| Compound | Symmetry | Case | Theory | Remark | Result |
|---|---|---|---|---|---|
| monoclinic ordered Hf0.25Zr0.75S1.5Se0.5 | P2/m | - | rVV10 | - | Voigt–Reuss–Hill shear modulus 23.81 GPa; Young's modulus (Voigt–Reuss–Hill average) 59.01 GPa; VRH Poisson's ratio 0.239 |
| 1T-PtS2 | P-3m1 | Ga substituting for Pt, 1 in 9 | SevenNet-l3i5 (machine-learned potential) | doubtful: it includes the strain energy of another functional's geometry | substitutional energy -0.12 eV |
| (110)-oriented tetragonal GaGe2Bi surface | I-42d | film 8.5 angstroms in thickness | HSE | doubtful: it includes the strain energy of another functional's geometry | γ_surf 0.65 J m-2 |
| Mn2Co4PbSb | P4/mmm | - | GGA-PBEsol | - | calculated bandgap energy 0.00 eV |
| Au4CuGa2 | Pbam | neutral Au vacancy (13-fold site), 28-atom cell | HISS | - | near-Fermi-level density of states (DOS, window half-width ≈ 0.4 eV) 0.255 states/eV per atom |
| (100)-oriented orthorhombic SrCo2Ga5 surface | Immm | film 9.9 angstroms in thickness | HSE | - | near-Fermi-level density of states (DOS, window half-width ≈ 0.2 eV) 0.499 states/eV per atom |
| tetragonal Ca4Sn2N | I4_1/amd | substitutional O on the N site (O_N), site fraction 1/4 | GGA-PBEsol | - | near-Fermi-level density of states (DOS, window half-width ≈ 0.4 eV) 0.479 states/eV per atom |
| monoclinic Ir2Ni8Zn | C2/m | - | optB88-vdW | - | near-Fermi-level density of states (DOS, window half-width ≈ 0.4 eV) 1.508 states/eV per atom |
| ZrVS4 | Pc | - | BLYP | doubtful: it includes the strain energy of another functional's geometry | formation enthalpy -1.10 eV atom⁻¹ |
| GeSnSeTe | Cm | - | GGA-PBEsol | - | cell volume per atom 26.3 Å³/atom |
| (110)-oriented cubic TaMn2Si surface | Fm-3m | film 4.1 angstroms in thickness | r²SCAN | - | near-Fermi-level density of states (DOS, window half-width ≈ 0.2 eV) 0.787 states/eV per atom; spin polarization around the Fermi energy 9.77 %; maximum spin magnetic moment on a single atom 2.561 μ_B |
| monoclinic ordered NaCl0.8Br0.2 | C2/m | - | GGA-PBEsol | doubtful | directionally averaged hole effective mass (harmonic mean) 1.475 m0 |
| AsSeCl | C2/m | sheet, 2 layers | HSE12 | - | conduction band minimum below the vacuum level 4.64 eV |
| L12 CoPt3 | - | substitutional Ti on the Co site (Ti_Co), 25% Ti doping | HSE | - | near-Fermi-level density of states (DOS, window half-width ≈ 0.4 eV) 0.500 states/eV per atom; spin polarization around the Fermi energy 0.33 %; net magnetic moment of the simulation cell (spin only) 10.55 μ_B; maximum spin magnetic moment on a single atom 2.534 μ_B |
| tetragonal ordered CuGa0.5Al0.5Te2 | I-42m | neutral Te vacancy (V_Te), 32-atom simulation cell, with respect to the elemental phases | HSE | doubtful: it includes the strain energy of another functional's geometry | energy of formation 2.92 eV |
| (100)-oriented α-VIr surface | - | film 11.5 angstroms in thickness | HSE12s | - | vacuum work function 4.70 eV |
| orthorhombic W2Ru2CuNi3 | Fmmm | - | r²SCAN | - | cell volume per atom 12.7 Å³/atom |
| A15 Mo3Pt | Pm-3n | substitutional Pd on the Mo site (Pd_Mo), 8.33% Pd doping | r2SCAN+SOC | doubtful | near-Fermi-level density of states (DOS, window half-width ≈ 0.4 eV) 0.814 states/eV per atom |
| YMoN3 | C2/c | Ta substituting for Mo, 1 in 8 | WC | - | net magnetic moment of the simulation cell (spin only) 0.968 μ_B; maximum spin magnetic moment on a single atom 0.540 μ_B |
| orthorhombic Ir3PtAl4 | Pmmm | - | DFT-LDA | - | near-Fermi-level density of states (DOS, window half-width ≈ 0.4 eV) 0.249 states/eV per atom |
| tetragonal Sc5SiSe4 | I4/m | - | GGA-PBEsol | - | calculated bandgap energy 0.00 eV |
| trigonal AgCuF6 | P312 | neutral Ag self-interstitial (Ag_i), calculated in a cell of 24 atoms | GGA-PBEsol | - | net magnetic moment of the simulation cell (spin only) 0.998 μ_B; maximum spin magnetic moment on a single atom 0.467 μ_B |
| monoclinic ordered W0.4Mo0.6SSe | Cm | neutral Se vacancy (V_Se) (site 5 of 5), calculated in a cell of 30 atoms | rVV10 | - | calculated maximum gap around the Fermi energy 0.435 eV; calculated HOMO-LUMO gap 0.435 eV |
| tetragonal FeRuAg2O8 | I-4 | - | HSE | - | maximum spin magnetic moment on a single atom 1.627 μ_B |
| FePt3 | P4/mmm | Ti substituting for Pt (site 2 of 2), 1 in 24 | GGA-PBEsol | - | lattice parameter a 3.864 Å; cell length c 3.828 Å; average distance from the impurity site to the 12 nearest atoms 2.703 Å; atomic volume change ΔΩ/Ω_0 -0.186 % |
| LaPdAgSn2 | P4/nmm | neutral Pd vacancy, 30-atom cell, from the pure elements | r2SCAN+SOC | doubtful: it includes the strain energy of another functional's geometry | energy of formation 1.51 eV |
| tetragonal SrPdF4 | I4/mcm | substitutional K on the Sr site (K_Sr), site fraction 1/4 | r2SCAN+rVV10 | - | net magnetic moment of the simulation cell (spin only) 1 μ_B; maximum spin magnetic moment on a single atom 0.195 μ_B |
| monoclinic ordered In0.625Al0.375Sb | Pm | neutral In vacancy (V_In) (site 3 of 5), 32-atom simulation cell, with respect to the elemental phases | GGA-PBEsol | doubtful | energy of formation 2.08 eV |
| (110)-oriented orthorhombic BaAg2SiSe2Te2 surface | Fmm2 | film 10.9 angstroms in thickness | HSE | - | ionization potential 5.55 eV |
| monoclinic HfSeTe | P2/m | - | DFT-LDA | - | near-Fermi-level density of states (DOS, window half-width ≈ 0.4 eV) 0.188 states/eV per atom |
| Au5Al | P-62m | (10-10) surface, 12.9 Å film | r²SCAN | doubtful | vacuum work function 4.96 eV |
| trigonal Co3Ni5Cu2 | P3m1 | substitutional Al on the Ni site (Al_Ni) (site 5 of 5), 20% Al doping | GGA-PBEsol | - | near-Fermi-level density of states (DOS, window half-width ≈ 0.4 eV) 1.037 states/eV per atom; spin polarization around the Fermi energy -61.48 %; maximum spin magnetic moment on a single atom 1.762 μ_B |